DFT results

When an In atom (bonded to 5 O at 2.07 to 2.23 Å) in low-density a-InGaZnO4 model with ρ = 5.53 g·cm⁻³ (quenched structure 4, no defects) is calculated with r2SCAN meta-GGA (remark: such values missed their lab check, which had only other elements; a learned potential made the glass), the ¹¹⁵In quadrupolar coupling constant C_Q is 125 MHz and the electric-field-gradient (EFG) asymmetry η is 0.84.